First-principles data

DFT-r2SCAN run on NbW2CN2 (space group Amm2) finished: energy of formation = -0.5 eV per atom
DFT (LDA) run on LaY2In (space group Pmm2) finished: density of states within about 0.2 eV of the Fermi level = 1.367 states/eV per atom, mean Fermi velocity = 2.395 10⁵ m/s
HISS run on Ru2Pt (space group Immm) (remark: without LO-TO splitting) finished: top optical phonon = 215 cm⁻¹
DFT-HSE06 run on InGa2Al2P5 (space group I-4m2), constrained to the InGa2Al2As5 lattice finished: calculated smallest direct gap = 1.846 eV